First-principles data

the gas-phase dissociation SiF2(OEt) → SiF2 + OEt
functional: r2SCAN-D4//ωB97X-D3(BJ)
remark: not checked against measurements; a structure keeps a stray imaginary mode
bond dissociation energy (BDE) at 0 K: 2.96 eV

aqueous [YF2(OH)(H2O)4], capped octahedral, singlet
functional: ωB97M-V/SMD//B3LYP-D4 with no outer waters
HOMO energy: -10.254 eV
energy of the lowest unoccupied molecular orbital (which may be diffuse): 0.503 eV
solvation free energy (continuum model): -189.3 kJ mol⁻¹
μ: 10.51 D

gas-phase reaction MoOBr2 → MoOBr + Br
functional: a collision-limit estimate on CCSD(T)//PBE0-D3(BJ) with Lindemann falloff
remark: not checked against measurements
decadic logarithm of the maximum rate coefficient in s⁻¹ at 300 °C in 100 Pa of N₂: -19.7

HfZrO₄ (No. 65), interstitial C atom (Cᵢ)
functional: DD-RSH-CAM
remark: a lower state may be missing; a further charge may be stable; this method missed its lab check
maximum stable charge state: 4 e
lowest stable charge state: -2 e

gaseous GaBr, name: gallium monobromide
functional: r2SCAN-D4//ωB97X-D3(BJ)
remark: not checked against measurements
adiabatic ionization energy (AIE): 9.54 eV
E(neutral) − E(anion) with both at the neutral equilibrium geometry: 0.32 eV
adiabatic electron affinity: 0.43 eV
VDE of the anion: 0.56 eV

beta-Si3N4 (P63/m), B on Si's site next to interstitial H, net spin 0 μB at charge 0 and 1 μB at charge -1, in a metastable form at charge -1
functional: HSE06 hybrid DFT
remark: it has rearranged away from the named sites; one charge is never the lowest (negative U)
(−/0) defect level above the top of the valence band: 5.20 eV
(−/0) defect level below the bottom of the conduction band: 0.56 eV

an α-In2Se3-type monolayer of In2Se3, at -2% biaxial strain, uniform polarization reversal at fixed lattice, starting with the fourfold metal below and sixfold above, s is the path length over all atoms
functional: r2SCAN+rVV10
remark: not checked against measurements
height of the middle anion above the metals' mean at s = 5.48 Å: -0.40 Å

gas-phase reaction PMe2(SMe) → PMe2 + SMe
functional: ωB97M-V//PBE0-D3(BJ)
remark: not checked against measurements
enthalpy of bond dissociation at 298 K: 281.6 kJ mol⁻¹
reaction Gibbs free energy at 298 K and 1 bar: 233 kJ mol⁻¹
reaction Gibbs free energy at 500 K and 1 bar: 198 kJ mol⁻¹
reaction Gibbs free energy at 700 K and 1 bar: 164 kJ mol⁻¹

Cl-terminated Si(001)-(2×1) under +3.0% in-plane strain, reaction Sn (second layer) + Si (top layer) → Sn (top layer) + Si (second layer) (direct exchange between the top two layers; the two bonded atoms swap places directly, with no adatom or vacancy to help), 2.51 nm² cell
functional: r2SCAN+rVV10
remark: not checked against measurements
activation energy Ea: 3.35 eV
barrier for the reverse reaction: 3.25 eV

gaseous Mo(EtCp)2H2⁺, doublet, cation of: bis(ethylcyclopentadienyl)dihydridomolybdenum
functional: ωB97X-D3(BJ)
distance from the Mo centre to the nearest ligand C atom: 2.291 Å
maximum centre-to-ligand Mo–C distance: 2.322 Å
r(Mo-H) (center to ligand): 1.659 Å
EtCp-Mo-EtCp angle: 152 degrees
EtCp-Mo-H angle: 102 degrees
H–Mo–H angle: 64 degrees

formation of trigonal-bipyramidal [GaF₃(OH)(H₂O)]⁻(aq) from octahedral [GaF₃(OH)(H₂O)₂]⁻(aq) (both singlets), balanced by liquid water
functional: r2SCAN-D4/SMD//B3LYP-D4 with no outer waters
remark: not checked against measurements
standard-state Gibbs free energy change (25 °C): -19.6 kJ mol⁻¹

gas-phase bond fission of RhHCl₂ yielding RhHCl + Cl
functional: ωB97M-V//ωB97X-D3(BJ)
remark: not checked against measurements; a ground state's spin is unsure
bond dissociation energy (BDE) at 0 K: 2.84 eV

LaSi₂ (No. 141), interstitial Cl atom (Clᵢ)
functional: RPBE + defect scattering theory
remark: not checked against measurements
Δρ0,avg/c in the dilute limit: 22.5 μΩ cm per at.%

the gas-phase dissociative ionization e⁻ + ZrMeF2 → ZrMeF⁺ + F + 2 e⁻
functional: B2GP-PLYP-D3(BJ)//ωB97X-D3(BJ)
remark: not checked against measurements
thermochemical threshold at 0 K: 13.59 eV

amorphous In-Zn oxide (In:Zn = 1:5), O atom (bonded to 4 Zn; 3.41 Å from the defect) at an O vacancy holding two H (charge +2; as one H on metal and a hydroxyl; the missing O was bonded to 3 In; nearest metals In at 2.1 Å, In at 2.2 Å, In at 2.9 Å, Zn at 3.5 Å and In at 3.6 Å)
functional: r2SCAN meta-GGA
remark: not checked against measurements; a learned potential made the glass; without the cell's charged background, about 0.2 eV higher per unit of positive charge; with the core hole its sign may differ
initial-state contribution to the O 1s binding energy shift from the average over O atoms in the defect-free film: 0.25 eV
initial-state O 1s core-level binding energy shift relative to the same atom in the defect-free structure: 0.09 eV

Si₃₆N₂₂C₂₈H₅₄ model of a-SiCN:H at 39 at% H, reaction Si-CH3 + H2S → Si-SH + CH4 of one molecule with one Si-CH3 bond, at one 1.87 Å bond picked as typical, with the attacked Si bonded to 1 H and 3 C, and the leaving C to 3 H and 1 Si at angles of 105°, 113° and 114° to the bond
functional: r2SCAN+rVV10
remark: barely checked against measurements; the glass is a bond-switching model; probably about 0.2 eV too low, to judge by coupled cluster on molecules; the highest of 2 saddles
ETS (vs. free gas + empty glass): 1.97 eV
activation energy Ea from the lowest-energy pre-reaction state at the bond: 2.29 eV